crystal	space group	case	theory	calculated direct band gap [eV]
ScInAlN3	Cm	-1.2% biaxial strain in the (001) plane	r²SCAN+rVV10	2.205